antimony(V) oxide (Sb2O5) [C2/c], evaluated at temperature T = 600 K by DFT-r2SCAN => frequency below which phonons contribute 50% of κ_L 76 cm-1, frequency below which phonons contribute 90% of κ_L 194 cm-1
ordered HgGe0.5Si0.5P2 [I-4], evaluated at temperature T = 600 K by DFT-r2SCAN => frequency below which phonons contribute 50% of κ_L 28 cm-1, frequency below which phonons contribute 90% of κ_L 136 cm-1
GaSi23 [Pm-3n], evaluated at temperature T = 600 K by DFT-r2SCAN => frequency below which phonons contribute 50% of κ_L 117 cm-1, frequency below which phonons contribute 90% of κ_L 250 cm-1
MgGa4O7 [C2/c], evaluated at temperature T = 600 K by DFT-r2SCAN => frequency below which phonons contribute 50% of κ_L 68 cm-1, frequency below which phonons contribute 90% of κ_L 234 cm-1
La3SiN4F [Pnma], evaluated at temperature T = 600 K by DFT-r2SCAN => frequency below which phonons contribute 50% of κ_L 54 cm-1, frequency below which phonons contribute 90% of κ_L 389 cm-1
WOF3 [P2_12_12_1], evaluated at temperature T = 300 K by r²SCAN+U => frequency below which phonons contribute 50% of κ_L 40 cm-1, frequency below which phonons contribute 90% of κ_L 318 cm-1
Be2PN3 [Cmc2_1], evaluated at temperature T = 600 K by DFT-r2SCAN => frequency below which phonons contribute 50% of κ_L 224 cm-1, frequency below which phonons contribute 90% of κ_L 511 cm-1
scandium(III) selenide (Sc2Se3) [R-3m], evaluated at temperature T = 300 K by r²SCAN+rVV10 => frequency below which phonons contribute 50% of κ_L 59 cm-1, frequency below which phonons contribute 90% of κ_L 109 cm-1
Tb2OSeF2 [P6_3/m], evaluated at temperature T = 600 K by DFT-r2SCAN => frequency below which phonons contribute 50% of κ_L 49 cm-1, frequency below which phonons contribute 90% of κ_L 142 cm-1
Sr4BiNTe [I4mm], evaluated at temperature T = 300 K by r²SCAN+rVV10 => frequency below which phonons contribute 50% of κ_L 40 cm-1, frequency below which phonons contribute 90% of κ_L 193 cm-1
Ba2NiFe10Sn2O22 [P-3m1], evaluated at temperature T = 300 K by r²SCAN+U => frequency below which phonons contribute 50% of κ_L 59 cm-1, frequency below which phonons contribute 90% of κ_L 215 cm-1
Sc2TiO5 [Cmc21], at 300 K by DFT-r2SCAN => frequency below which phonons contribute 50% of κ_L 79 cm-1, frequency below which phonons contribute 90% of κ_L 249 cm-1